First-principles data

Task: estimate the PBEsol result for Sc2HfTiRu2Co2 (P4mm, #99).
Answer: volume per atom 14.9 Å³/atom

Task: estimate the PET-MAD-S 1.6 (machine-learned potential) result for In3AlGa2As3Sb3 (P31m, #157).
Answer: incompressibility 52 GPa

Task: estimate the r2SCAN+SOC result for Nb8Si (I4/mmm).
Answer: volume per atom 17.5 Å³/atom

Q: What does r2SCAN give for Ba2MgUO6 (Fm-3m, #225) (+3% biaxial strain in the (111) plane)?
A: The lowest optical-branch frequency at the BZ center (negative for an imaginary mode) is -55.38 cm^-1, the one-third of the trace of the high-frequency dielectric tensor is 4.025, the isotropically averaged refractive index n(λ → ∞) is 2.006 and the birefringence n_∥ − n_⊥ relative to the optic axis is -0.011.

Task: estimate the r2SCAN result for In4AlAs5 (Cm, #8) (-1.5% biaxial strain in the (100) plane).
Answer: volume per atom 26.7 Å³/atom

Q: What does HSE06 give for K2TlPO4 (Imm2) (+0.75% biaxial strain in the (001) plane)?
A: The volume per atom is 17.9 Å³/atom.

Q: What does r2SCAN give for BaB2GeO6 (R-3, #148)?
A: The incompressibility is 123 GPa.

Task: estimate the bond-order (force field) result for hexagonal cadmium(II) selenide (+4.5% shear strain between [0001] and [11-20]).
Answer: energy difference ΔE with respect to the unstrained lattice 3.162 meV per atom and shearing stress 0.845 GPa

Q: What does rev-vdW-DF2 give for As2Se3 (C2/m) (at 1.5 GPa)?
A: The calculated electronic band gap is 0.40 eV.
Experiment gives As2Se3 (amorphous) at ambient pressure an optical gap of 1.8 eV (approximate).

Q: What does PBEsol+DMFT give for NbCo4Ti5 (P4/mmm)?
A: The long-time d-shell moment in the paramagnet (maximum over sites) is 0.455 μB, the largest instantaneous d-shell magnetic moment is 1.754 μB and the quasiparticle mass enhancement factor m*/m_b is 1.514.

Task: estimate the SevenNet-l3i5 (machine-learned potential) result for HgBH5 (C2/c).
Answer: volume per atom 10.7 Å³/atom

Q: What does rSCAN give for NaLuCo4O8 (F-43m) (remark: doubtful: it includes the strain energy of another functional's geometry)?
A: The formation enthalpy is -1.77 eV per atom.